First-principles data

1. ZrS2, sheet, two layers, parallel, S over a deeper S: HSE06 calculated Eg 1.80 eV
2. InS, sheet: PBE+D3(BJ) electron affinity (EA) 4.51 eV